Simulation summary

An O atom (bonded to 2 In, 1 Ga and 1 Zn at 1.92 to 2.18 Å) in a-InGaZnO<sub>4</sub> at a low density of 5.24 g/cm³ (defect-free, melt-quenched sample 7) was studied in r²SCAN (remark: such values missed their lab check; a learned potential made the glass), where its quadrupole coupling C_Q of ¹⁷O equals 2.70 MHz and its field-gradient asymmetry η equals 0.46.